[r2SCAN+rVV10] free-standing (112) slab of tetragonal (P42/nmc) Hf₀.₅Zr₀.₅O₂ with 8 cation layers, indexed on a 3.6 × 3.6 × 5.2 Å cell, Hf and Zr in alternate planes, with 3 HCl taken up on each face per 37 Å² cell (remark: not checked against measurements; it may have no barrier to the lower form; sensitive to the arrangement of H; only metastable): absolute value of the vacuum-level discontinuity across the film = 0.15 eV
[r2SCAN on r2SCAN+rVV10 geometries] a free-standing (101) film of 6 cation layers cut from rutile (P42/mnm) GeO2, 2×1 cell, with 2 × (O replaced by NH) on each face per 46 Å² cell (remark: not checked against measurements; sensitive to the arrangement of H): absolute value of the vacuum-level discontinuity across the film = 0.00 eV
[r2SCAN on r2SCAN+rVV10 geometries] free-standing ZrO₂ slab (parent phase: antipolar orthorhombic Pbca, orientation: (211), cation layers: 5), indexed on a 10.1 × 5.3 × 5.1 Å cell, with 3 HF taken up on each face per 91 Å² cell (remark: not checked against measurements; sensitive to the arrangement of H): absolute value of the vacuum-level discontinuity across the film = 0.00 eV
[LDA on r2SCAN+rVV10 geometries] a free-standing (100) film of 8 cation layers cut from tetragonal (P42/nmc) HfO2, indexed on a 3.6 × 3.6 × 5.2 Å cell, with 4 H2O taken up on each face per 37 Å² cell (remark: not checked against measurements; it may have no barrier to the lower form; some molecules are loosely bound and turn easily; sensitive to the arrangement of H; only metastable): absolute value of the vacuum-level discontinuity across the film = 0.05 eV